Calculated properties

AgMnSe2 (I-42d) was studied in HSE06 (remark: not the ground state; doubtful), where its formation enthalpy equals -0.41 eV per atom.
TiWN$_2$ (P$\bar{6}$m2) was studied in r2SCAN, where its formation enthalpy equals -0.94 eV per atom.
CsK$_3$NaH$_5$ (Cm) was studied in LDA, where its formation enthalpy equals -0.15 eV per atom.
Cd$_3$Zn$_2$STe$_4$ (Imm2) was studied in r2SCAN+SOC (remark: doubtful: it includes the strain energy of another functional's geometry), where its formation enthalpy equals -0.59 eV per atom.